Computed values

At the LC-ωPBE-D3(BJ)/SMD//B3LYP-D4 level, Si-H scission by NH2O⁻ (aq., Si(GeH3)3-H cluster for SiGe) (3 further explicit waters, etchant at 1 mol/L, an alternative to the lowest path found, associative path) (remark: this method missed its lab check; the vibrations don't confirm a saddle) shows a Gibbs free energy barrier at 25 °C (largest rise from the reactants or any preceding minimum) of 91.9 kJ/mol.
At the r2SCAN-D4/SMD//B3LYP-D4 level, Si–O bond cleavage in Si(OH)2F-OSi(OH)3 (a cluster model of SiO2) by H3PO4 in aqueous solution (4 further explicit waters, etchant at 1 mol/L, an alternative to the lowest path found, associative path) (remark: this method missed its lab check) shows a Gibbs free energy barrier at 25 °C (largest rise from the reactants or any preceding minimum) of 54.9 kJ/mol.
According to DLPNO-CCSD(T)/CBS//B3LYP-D4 plus ωB97M-V/SMD solvation, Si–Si bond scission in SiHF2-SiH3 (Si cluster model) by aqueous F⁻ in the presence of NH4⁺ (3 further explicit waters, etchant at 1 mol/L, its parts already together, associative path) (remark: this method missed its lab check) has a ΔG‡ at 25 °C (maximum rise in G from the reactants or any prior on- or off-path minimum) of 76.9 kJ/mol and a common logarithm of the transition-state theory (TST) rate per bond per second with 1 molar pre-associated etchant at 25 °C of -0.7.
At the r2SCAN-D4/SMD//B3LYP-D4 level, the aqueous cleavage of the Ge-Ge bond of GeH3-GeH3 (a cluster model of germanium) by acid hydrolysis with H3O⁺ (3 further explicit waters, etchant at 1 mol/L, direct path with no adduct) (remark: this method missed its lab check; ωB97M-V's barriers for Ge and SiGe are far above those from measured etch rates) shows a Gibbs free energy barrier at 25 °C (largest rise from the reactants or any preceding minimum) of 179.4 kJ/mol and a log10 of the Eyring rate constant per bond (s⁻¹) at 25 °C and 1 M etchant of -18.6.